We ran LAK on r2SCAN geometries on an O atom (bonded to 3 In; 3.10 Å from the defect) at an O vacancy holding one H (charge -1; as H on metal; the missing O was bonded to 1 In and 2 Ga; nearest metals Ga at 1.6 Å, In at 1.6 Å, Ga at 2.2 Å, In at 3.1 Å and Ga at 3.6 Å) in amorphous InGaZnO4 (cooled at 3 K/ps) (remark: such values missed their lab check; a learned potential made the glass; metals trap two of the electrons, and in HSE06 such forms are almost never as stable as charge +1) and found that its quadrupole coupling C_Q of ¹⁷O is 4.36 MHz.